Within HSE06 ΔSCF on r2SCAN geometries, a Zn atom (neighbours O at 1.93, 1.96 and 2.01 Å; H at 1.75 Å; nearest metal Zn at 2.85 Å; 1.75 Å from the defect) at an O vacancy holding one H (charge +1; as H on metal; the missing O was bonded to 2 In and 2 Zn; nearest metals Zn at 2.0 Å, Zn at 2.0 Å, In at 2.2 Å, In at 2.9 Å and Zn at 3.2 Å) in a-InZnO (In:Zn = 1:5) (remark: not checked against measurements; a learned potential made the glass; without the cell's charged background, about 0.2 eV higher per unit of positive charge) is found to have a core-electron binding energy shift ΔCEBE of Zn 2p from the Zn mean in the defect-free film of 0.25 eV.